[DFT (PBEsol)] Pt5Ni, thin (010)-oriented layer, ~12 Å thick, outermost Pt replaced by Ir: work function = 5.75 eV
[MS-B86bl] ZrIn3(100) slab in I4/mmm, tetragonal, 6.3 Å slab: work function = 3.97 eV
[DFT (PBEsol)] MgYAu4Zn2, thin (11-20)-oriented layer, ~9 Å thick, outermost Au replaced by Cu: work function = 3.74 eV
[v2-sregTM] Pd5In2Ge(100) slab in Pbam, orthorhombic, 8.4 Å slab: work function = 4.52 eV